Computed values

DFT (r2SCAN) predicts that Hf2PbC MAX phase has an interband imaginary permittivity ε″ at 3 eV of 13 and an interband imaginary permittivity ε″ at 5 eV of 11.